[DFT-LDA] tetragonal yttrium tantalate (I4_1md, tetragonal), (110) surface, 9.8 Å film: ionization energy = 7.38 eV
[TASK] rhombohedral titanium dichloride (R3m, rhombohedral), two-dimensional (2D) nanosheet, 4 layers: ionization energy = 4.20 eV
[r2SCAN meta-GGA] trigonal neodymium oxysulfide (P-3m1, trigonal), (11-20) surface, 3.9 Å film: ionization energy = 4.37 eV
[optB88-vdW] Cs2PdHgCl6 (I4/mmm), (100) surface, 7.4 Å film: ionization energy = 5.99 eV